Computed values

* N₆W₂Y₃ in I4/mmm, #139: r²SCAN Y 4d electron count per atom (filled states) 1.5, centre of gravity of the occupied Y 4d states with respect to the Fermi energy -4.18 eV, W 5d electron count per atom (filled states) 3.8, centre of gravity of the occupied W 5d states with respect to the Fermi energy -5.14 eV, N 2p electron count per atom (filled states) 4.1, centre of gravity of the occupied N 2p states with respect to the Fermi energy -4.62 eV
* Y3Zn2In3 in Cmcm: r²SCAN In 5p electron count per atom (filled states) 2.8, centre of gravity of the occupied In 5p states with respect to the Fermi energy -2.22 eV